LDA gives F3 H5 Sr4 [P4̄3m, cubic] a me* of 1.09 m₀.

PBEsol predicts that Ba1 F6 Pt1 [R3̄m, rhombohedral] (remark: doubtful) has a me* of 1.55 m₀.

PBEsol predicts that MgCdSi2P4 [I-4] has a me* of 0.41 m₀.

LDA+U gives Mg1 O6 Sr1 Ti2 [Fm3̄m, cubic] a me* of 0.38 m₀.

r²SCAN gives BaGa2B2O7 [R32] a me* of 0.56 m₀.

HSE06 predicts that B3 In1 N4 [Cm, monoclinic] has a me* of 0.44 m₀.

r2SCAN+SOC predicts that Al1 K3 P2 [Ibam, orthorhombic] has a me* of 0.25 m₀.

MS1 gives Mg2 Nb2 O7 [C2/m, monoclinic] a me* of 2.01 m₀.